DFT (r2SCAN) run on Ti8In4BN3 (space group P-3m1) finished: ΔHf = -1.0 eV/atom
DFT (r2SCAN) run on rhombohedral In2MgN2 (space group R-3m, no. 166) finished: a-axis lattice thermal conductivity at room temperature (r2SCAN, phonon BTE) = 9.90 W/(m·K), BTE-calculated b-direction phonon thermal conductivity κph at room temperature in r2SCAN = 9.90 W/(m·K), κL,c(300 K) from DFT (r2SCAN) + phonon BTE = 9.25 W/(m·K), thermal-conductivity-weighted median phonon mean free path at room temperature from r2SCAN BTE calculations = 35.0 nm, average lattice thermal conductivity κL at room temperature without isotope scattering (Boltzmann transport equation, r2SCAN) = 9.71 W/(m·K), four-phonon scattering fraction for heat-carrying modes at room temperature from the Boltzmann transport equation with r2SCAN = 6.8 %